| crystal | symmetry | case | method | result |
|---|---|---|---|---|
| trigonal Ca$_2$MgCu$_2$ | P-3m1 | $\mathrm{Pb_{Mg}}$, 1 in 6 | DFT (r2SCAN) | energy of substitution -0.08 eV |
| NiAs-type palladium monotelluride(10-10) surface | - | 14.4 Å film | HSE03 | density of states N(E) averaged over approximately E$_F$ ± 0.2 eV 0.370 states/eV per atom |
| hexagonal AuAg | P-6m2 | - | DFT-PBEsol | density of states N(E) averaged over approximately E$_F$ ± 0.2 eV 0.289 states/eV per atom; average band velocity magnitude at E$_F$ 12.75 10⁵ m/s |
| cubic Na$_2$LiRhH$_6$(110) surface | Fm-3m | 5.1 Å film | DFT (LDA) | calculated VBM–CBM gap 3.01 eV |